Calculated properties

Task: estimate the PBEsol result for PdAu2Zn2 (R-3m) (-0.5% biaxial strain in the (0001) plane).
Answer: V/N 15.0 Å^3/atom

Task: estimate the BEEF-vdW result for Rh₃Ru (Pmmm, No. 47).
Answer: V/N 14.2 Å^3/atom